Simulation summary

We ran ωB97X-D3(BJ) on the gas-phase protolysis NbCp(CO)4 + CH3OH → Nb(CH3O)(CO)4 + CpH and found that its Nb-O distance (new bond in the first product) is 1.90 Å, its Nb-O Mayer bond order (new bond in the first product) is 0.89, its Hirshfeld charge on the Nb in the first product is 0.49 e, its H-C distance (new bond in the second product) is 1.11 Å and its H-C Mayer bond order (new bond in the second product) is 0.92.